First-principles data

At the ωB97X-D3(BJ) level, the homogeneous gas reaction OsO4 + HBr → OsO3(OH)Br (addition route) shows a partial charge on the product's osmium atom (Hirshfeld scheme) of 0.89 e.